Computed values

Task: estimate the DFT-r2SCAN result for ZrTiIr4Cu2 in P4/mmm (-2% biaxial strain in the (100) plane).
Answer: theoretical VBM–CBM gap 0.00 eV

Q: What does PBEsol+DMFT give for Mo2 Sb3 in R$\bar{3}$c, #167?
A: The theoretical VBM–CBM gap is 0.00 eV.

Task: estimate the DFT-PBEsol result for yttrium disilicate in Fd$\bar{3}$m, #227 (-0.5% uniaxial strain along [110]).
Answer: theoretical VBM–CBM gap 4.92 eV

Q: What does PBEsol+D3 give for C$_3$H$_9$ISn in P2$_1$/m, #11?
A: The theoretical VBM–CBM gap is 3.48 eV.

Q: What does B3LYP give for Ge3 Si4 Sn1 in Pmm2, #25?
A: The theoretical VBM–CBM gap is 1.62 eV.

Q: What does BLYP give for Ba2 Fe1 O6 Sc1 in P4/mmm, #123 (spins up-up-down)?
A: The theoretical VBM–CBM gap is 0.00 eV.

Task: estimate the DFT-PBEsol result for Pb3ZnTe4 in P-43m.
Answer: theoretical VBM–CBM gap 0.00 eV

Q: What does LDA (VWN) give for Al1 N4 Sc1 Y2 in C2/m, #12 (+1% uniaxial strain along [010])?
A: The theoretical VBM–CBM gap is 0.18 eV.

Q: What does TASK give for Al8 Cu3 Ti1 in C222, #21 (at 12 GPa)?
A: The theoretical VBM–CBM gap is 0.00 eV.

Q: What does mBEEF give for 87R-silicon carbide in R3m, #160?
A: The theoretical VBM–CBM gap is 2.47 eV.
Experimentally, SiC (4H, P63mc) has a band gap of 3.26 eV (indirect).

Q: What does r²SCAN+SOC give for Ag1 Mg1 Se4 Zn2 in Fmm2, #42?
A: The theoretical VBM–CBM gap is 0.00 eV.

Q: What does DFT-PBEsol give for Sn3S2Se in C2/c (on the lattice of Pb3S2Se)?
A: The theoretical VBM–CBM gap is 0.00 eV.

Task: estimate the DFT-HSE06 result for Al1 Ga1 La1 Zn2 in Imm2, #44 (+1% biaxial strain in the (001) plane).
Answer: theoretical VBM–CBM gap 0.00 eV

Q: What does DFT-HSE06 give for Ba1 O6 Te1 W1 in P3, #143?
A: The theoretical VBM–CBM gap is 4.38 eV.

Q: What does DFT-PBEsol give for ScFe2Ga4 in I4/mmm (at 2 GPa)?
A: The theoretical VBM–CBM gap is 0.00 eV.

Task: estimate the DFT (LDA) result for C40 TiSi2 in P6222 (at 1.5 GPa).
Answer: theoretical VBM–CBM gap 0.00 eV
Experiment gives TiSi2 (face-centred orthorhombic, Fddd) at ambient pressure a band gap of 0 eV (a metal, no gap).